According to revPBE+D3(BJ), a (001)-oriented surface of villiaumite (FNa) (13.9 Å slab) has an E_vac − E_CBM of 0.99 eV. At the PW91 level, the trigonal CdPb2S2Se(10-10) surface (No. 164) (7.1 Å slab) shows an ionization energy of 5.07 eV. At the PBEsol level, monoclinic AlAsGaP (No. 6) shows a ⟨ε∞⟩ of 10.34 and a directionally averaged long-wavelength refractive index of 3.216. At the PBEsol level, the (10-10) surface of hcp Ni (P63/mmc) (12.7 Å film) shows a net spin moment of 0.66 μB/atom. According to HSE06, a two-dimensional structure of rhombohedral BiSbSeTe2 (No. 160) (3-layer) has a calculated direct gap Eg,dir of 0.517 eV. According to HSE06@PBE, the monoclinic Br2Cl3K5(100) surface (No. 12) (19.9 Å slab) has a calculated direct gap Eg,dir of 5.115 eV. At the PBE level, a neutral C-on-N antisite in CaCN2 (R-3m) (32-atom cell, from the pure elements) shows an E_f of 3.79 eV. According to LDA, a neutral interstitial H atom (H_{i}) in rock-salt SeY (supercell of 32 atoms, under yttrium-rich conditions) (remark: doubtful: it includes the strain energy of another functional's geometry) has an E_f of -0.27 eV.